crystal	system	functional	remark	⁶⁷Zn quadrupole coupling constant (C_Q) [MHz]
amorphous InGaZnO₄ quenched at 3 K/ps	Zn atom (bonded to 4 O; 3.82 Å from the defect) at interstitial H (charge -1; as H on metal; nearest metals In at 1.8 Å, Zn at 1.9 Å, Zn at 2.1 Å, Zn at 2.3 Å and In at 3.2 Å)	HSE06 on r2SCAN geometries	such values missed their lab check; a learned potential made the glass; usually not the lowest form at this charge; includes a lasting rearrangement of the glass	-24.5